Simulation summary

Q: What does r2SCAN+rVV10//rev-vdW-DF2 give for N(CH3)3 loss from AlH3(N(CH3)3)* to give AlH3* + N(CH3)3* on nickel (111) (remark: this method puts whole depositions too far uphill)?
A: The reaction energy E_rxn, non-interacting separate adsorbates is 0.76 eV.